- trigonal In3AlSb4 [P3m1]: HSE06 calculated minimum direct energy gap 0.670 eV
- cubic Ga4P3Bi [P-43m]: r2SCAN volumetric mass density 5.295 g cm⁻³, average nearest-neighbor distance 2.433 Å, lattice parameter a 5.669 Å, average distance between P and its 4 nearest neighbours 2.409 Å
- orthorhombic K3Na2I5 [Immm], (0 1 0) face, d_slab = 3.4 Å: r²SCAN+D3(BJ)-ATM CBM depth below vacuum 1.32 eV
- orthorhombic Li2ZnGeO4 [Pmn2_1], (1 1 0) face, d_slab = 8.2 Å: r2SCAN γ_surf 0.83 J m-2